Compound & Symmetry & System & Theory & Remark & Result \\
\hline
trititanium aluminide(100) surface & I4/mmm & 7.9 Å thick & DFT (LDA) & - & density of states N(E) averaged over approximately E$_{F}$ ± 0.2 eV 1.372 states/eV per atom \\
Mg$_{4}$ZnSn$_{3}$(110) surface & P4/mmm & 11.3 Å thick & HISS & - & density of states N(E) averaged over approximately E$_{F}$ ± 0.2 eV 0.351 states/eV per atom \\
Sc3Au2Cu & P4/mmm & (110) surface, 4.7 Å film & r2SCAN+rVV10+SOC & - & density of states N(E) averaged over approximately E$_{F}$ ± 0.2 eV 0.714 states/eV per atom \\
RhPd$_{2}$In$_{6}$ & P$\bar{3}$m1 & - & OFR2 & - & density of states N(E) averaged over approximately E$_{F}$ ± 0.2 eV 0.438 states/eV per atom \\
LaAg2Al2 & P4/nmm & (100) surface, 6.6 Å film & DFT-PBEsol & - & density of states N(E) averaged over approximately E$_{F}$ ± 0.2 eV 0.852 states/eV per atom \\
rutile-type molybdenum(IV) oxide & - & - & SCAN+rVV10 & - & density of states N(E) averaged over approximately E$_{F}$ ± 0.2 eV 0.304 states/eV per atom \\
MnFe$_{2}$PdNi$_{2}$ & - & thin (110)-oriented layer, thickness t ≈ 7 Å & DFT-r2SCAN & - & density of states N(E) averaged over approximately E$_{F}$ ± 0.2 eV 0.597 states/eV per atom; spin polarization near E$_{F}$ -53.65 %; maximum local spin moment 4.292 μB \\
YbGa$_{2}$Al$_{2}$(100) surface & I4/mmm & 4.1 Å thick & TM & doubtful: the cell isn't fully relaxed & density of states N(E) averaged over approximately E$_{F}$ ± 0.2 eV 0.497 states/eV per atom \\